{"compound": "GeZnO3/4H-SiC", "method": "r²SCAN with hybrid band edges", "remark": "a learned potential made the glass; this method failed a lab check: barrier for electrons", "electron barrier [eV]": -0.879}
{"compound": "orthorhombic Zr3AlN (001)/orthorhombic Ge2ON2 (100)", "method": "r²SCAN+rVV10 with HSE06 band edges", "remark": "this method failed a lab check: a barrier's change between two metals on one substrate", "electron barrier [eV]": 1.18, "hole barrier [eV]": 3.28}
{"compound": "hexagonal Ru (10-11)/monoclinic HfSe3 (001)", "method": "r²SCAN+rVV10 with HSE06 band edges", "remark": "this method failed a lab check: a barrier's change between two metals on one substrate", "electron barrier [eV]": 0.15, "hole barrier [eV]": 0.68}
{"compound": "tetragonal WSi2 (110)/hexagonal ZnS (0001)A [4H polytype]", "method": "r²SCAN+rVV10 with HSE06 band edges", "remark": "this method failed a lab check: a barrier's change between two metals on one substrate", "electron barrier [eV]": 2.34, "hole barrier [eV]": 1.10}